DFT results

compound, space group, system, theory, remark, result, experiment
Chevrel-phase Mo6S8Tl, -, -, PET-OMat-S (machine-learned potential), -, formation energy from the elements -0.7 eV/atom, -
As2Ga2ScTa, "F222, No. 22", -, SevenNet-l3i5 (machine-learned potential), -, shear modulus (VRH average) 42.26 GPa; E_VRH 113.7 GPa, -
BrMg2P, "P3m1, No. 156", -, DFT-PBE, -, lattice parameter along the a axis 3.986 Å; c-axis lattice parameter 6.798 Å; volumetric mass density 2.831 g cm⁻³; ⟨d_NN⟩ 2.585 Å; shortest bond length from P to its first coordination sphere 2.536 Å; distance from phosphorus to the furthest atom in its first coordination sphere 2.638 Å, -
AlCTiW, "R3m, No. 160", -, DFT (LDA), -, N(E) within ~0.2 eV of E_F 0.592 states/eV per atom; average electron speed at the Fermi level 3.302 10⁵ m/s, -
P4S5, P21/m, "+1.5% uniaxial strain along [001], other dimensions held", r2SCAN+D3(BJ), -, E_strained − E_unstrained 0.280 meV/atom; longitudinal stress in uniaxial tension (+) or compression (−) 0.360 GPa, -
SSeTeZn3, "P3m1, No. 156", -, hybrid DFT (HSE06), -, calculated minimum direct band gap 1.304 eV, -
AlNiS7Y3, "P63, No. 173", magnetic moments reversed on every other (0001) plane, DFT (LDA), doubtful: it includes the strain energy of another functional's geometry, energy with respect to the ferromagnetically initialized state -72.27 meV per Ni atom, -
As2Mn2Sr, "P-3m1, No. 164", +2% (0001) biaxial strain, LDA (VWN), not the ground state, net magnetization 1.0 μB per atom, -
ordered ZnSe0.5Te0.5, "R3m, No. 160", -, DFT-PBEsol, -, lattice parameter along the a axis 4.145 Å; c-axis lattice parameter 20.29 Å; volumetric mass density 5.567 g cm⁻³; ⟨d_NN⟩ 2.490 Å, -
C2Ge2PbSi3, "P3m1, No. 156", -, DFT-PBE, -, atomic volume 17 A^3/atom, -
ReS2Se2W, "P-6m2, No. 187", -, DFT (LDA), doubtful: it includes the strain energy of another functional's geometry, formation energy from the elements -0.6 eV/atom, -
ordered In0.5GaAl0.5O3, "R3, No. 146", -, MACE-MPA-0+D3(BJ) (machine-learned potential), -, shear modulus (VRH average) 88.50 GPa; E_VRH 230.3 GPa; elastic stiffness c11 351.2 GPa; elastic stiffness c12 162.6 GPa; elastic stiffness c13 112.2 GPa; elastic stiffness c33 283.6 GPa, -
ordered Mg0.8Zn0.2S0.4Te0.6, "R3m, No. 160", -, DFT-PBE, doubtful, m_e* 0.18 m_e, -
hexagonal Rb3Sb, P63/mmc, -, optB88-vdW, without LO-TO splitting, highest-frequency Γ mode without LO–TO splitting 95 1/cm, -
Hf3ZrO8, Pmm2, on the lattice of Hf3TiO8, DFT (LDA), -, m_e* 1.16 m_e, -
O3PbZr, "Amm2, No. 38", -, GLLB-SC, -, m_e* 0.40 m_e, -
ordered W0.25Mo0.75Se0.25Te1.75, "P3m1, No. 156", -1.5% (0001) biaxial strain, rev-vdW-DF2, doubtful, orientationally averaged effective hole mass (harmonic average) 1.021 m_e, -
O6Y2ZnZr, "P21/c, No. 14", -, MACE-MPA-0+D3(BJ) (machine-learned potential), -, bulk modulus B_0 164 GPa, -
InGaSeTe, P-6m2, -, PET-OMat-S+D3(BJ) (machine-learned potential), -, formation energy from the elements -0.4 eV/atom, -
Ag4Cl3F, "P4/mmm, No. 123", -1% (110) biaxial strain, GFN1-xTB (tight binding), -, atomic volume 20 A^3/atom, -
fluorite-type Al2Au, -, at the lattice parameters of AuGa2, DFT (LDA), -, elastic stiffness c44 52.94 GPa; Poisson's ratio (Hill) 0.315; v_L (polycrystal) 4.590 km/s; transverse wave speed c_T in a polycrystalline solid 2.385 km/s; Θ_D (elastic) 300.8 K, "unstrained Al2Au (CaF2 type, Fm-3m): Debye temperature 297 K (calorimetric, from 1.4-4.2 K heat capacity, low-temperature calorimetry)"
AgTa3, "Pm-3n, No. 223", -, PET-OMat-S (machine-learned potential), -, formation energy from the elements 0.2 eV/atom, -
Mo3Nb, "Pm-3m, No. 221", -, DFT-PBE, doubtful: the cell is unstable against strain in DFT, elastic stiffness c11 -24.62 GPa; elastic stiffness c12 338.8 GPa; elastic stiffness c44 -140.4 GPa, -
zinc-blende AlP, F-43m, -, PBE+D3(BJ), -, atomic volume 20 A^3/atom, -
GeO3Ti, "Pm-3m, No. 221", -, DFT-PBEsol, without LO-TO splitting, highest-frequency Γ mode without LO–TO splitting 574 1/cm, -
MgPb2TeO6, P4/mmm, P4/mmm order with 33% unlike pairs, PET-OMat-S (machine-learned potential), -, total-energy difference E − E(ordered Fm-3m) 129.5 meV/atom, -
NaLiNbO2, P3m1, at 10 GPa, DFT-PBE, -, N(E) within ~0.2 eV of E_F 0.326 states/eV per atom, -
ordered W0.5Mo0.5S1.5Te0.5, "P3m1, No. 156", +1.5% (0001) biaxial strain, PBE+D3(BJ), -, E_strained − E_unstrained 6.349 meV/atom; mean in-plane stress σ_∥ (positive = tensile) 3.647 GPa, -
Ga3InN6Sc2, "Pm, No. 6", +1.5% (010) biaxial strain, PET-OMat-S (machine-learned potential), -, atomic volume 11 A^3/atom, -
Al3P2As, P3m1, -0.75% uniaxial strain along [0001], DFT-PBE, -, calculated minimum direct band gap 2.295 eV, -
BiHf2LiO6, "Fm-3m, No. 225", -, DFT (LDA), -, atomic volume 13 A^3/atom, -
As3Ga2In, "I-4m2, No. 119", -, RPBE, -, calculated E_gap 0.2 eV, -